DFT results

compound	symmetry	case	method	remark	result
Li$_{12}$Ge$_2$S$_5$	R-3m, No. 166	-	r2SCANh	-	formation energy from the elements -1.26 eV atom⁻¹
MnTaN$_2$	Cmcm, No. 63	neutral N vacancy, N-rich regime	DFT-r2SCAN	-	defect formation energy 2.15 eV
MgZnTe$_2$	I-42d, No. 122	-	r2SCAN+rVV10	-	bulk modulus B$_0$ 45 GPa
Cu11O3	C2/c	-	DFT-r2SCAN	-	modulus of rigidity 15 GPa; Young's modulus E 43 GPa
ε-Ag3Sn	Pmmn	-	r2SCAN+rVV10	-	bulk modulus B$_0$ 97 GPa
SrRu$_2$O$_6$	P-31m, No. 162	-	DFT-r2SCAN	-	formation energy from the elements -1.67 eV atom⁻¹
Ni$_9$MnO$_{10}$	C2/m, No. 12	-	r2SCAN+U	-	crystallographic density D$_x$ 6.63 g/cm³; E$_{hull}$ (compound itself excluded from the hull) 5 meV atom⁻¹
Hf$_2$Zr$_2$C$_3$Bi$_2$	P-3m1, No. 164	-	DFT-PBEsol	-	atomic volume 17.6 A^3/atom
Hf$_2$Ti$_6$WN$_9$	R3m, No. 160	-	DFT-r2SCAN	-	atomic volume 10.1 A^3/atom
Mo$_2$Ga$_3$	P4/m, No. 83	-	DFT-r2SCAN	-	bulk modulus B$_0$ 170 GPa
Mn3Ir7Si6	R-3m	-	DFT-r2SCAN	-	modulus of rigidity 81 GPa; Young's modulus E 214 GPa
Rh$_4$GaGeAs$_2$	Pm, No. 6	-	r2SCAN+rVV10	-	bulk modulus B$_0$ 181 GPa
Ba$_{16}$TiOsW$_6$O$_{40}$	Cm, No. 8	-	DFT-r2SCAN	-	modulus of rigidity 44 GPa; Young's modulus E 110 GPa
LuCdAsSe	Pnma	-	r2SCAN+rVV10	-	crystallographic density D$_x$ 7.52 g/cm³; E$_{hull}$ (compound itself excluded from the hull) 53 meV atom⁻¹; cohesive energy (E$_{coh}$) 4.09 eV atom⁻¹
Pr2SiO4Te	Pbcm	-	G₀W₀@r2SCAN	4f levels left out	computed smallest vertical QP gap minus fundamental QP gap (G₀W₀ without e–h interaction) 0.00 eV
Hf2Zr5B4N4	P63/mmc	(10-18) surface	DFT-r2SCAN	-	E$_{surf}$ 2.43 J m⁻²
Hf$_4$Zr$_2$Sn$_3$N$_4$	P3m1, No. 156	-	DFT-r2SCAN	-	atomic volume 15.9 A^3/atom
SrMgTe$_2$	I4/mcm, No. 140	-	r2SCAN+rVV10	-	bulk modulus B$_0$ 39 GPa
LiIr$_3$O$_6$	Pnnm, No. 58	-	DFT-r2SCAN	-	magnetic moment per atom 0.00 μB per atom
MgBeSi$_2$As$_4$	I-4, No. 82	-	DFT-r2SCAN	-	atomic volume 21.1 A^3/atom
LiHgZn$_2$BS$_5$	P1, No. 1	-	DFT-HSE06	-	computed VBM–CBM gap 3.25 eV
PdGeAs	P2$_1$3, No. 198	-	DFT-r2SCAN	-	magnetic moment per atom 0.00 μB per atom
Rb$_2$ZnSe$_2$	Ibam, No. 72	-	the study of doping limits (r2SCAN+rVV10, against HSE06's band edges)	-	lowest Fermi level attainable by p-type doping, referenced to the VBM -0.08 eV; CBM energy minus n-type Fermi-level pinning energy 0.38 eV; larger of the n-type and p-type doping limits 0.38 eV
NaO3	Pcca	-	r2SCAN+rVV10	-	crystallographic density D$_x$ 2.35 g/cm³; E$_{hull}$ (compound itself excluded from the hull) 51 meV atom⁻¹; cohesive energy (E$_{coh}$) 3.06 eV atom⁻¹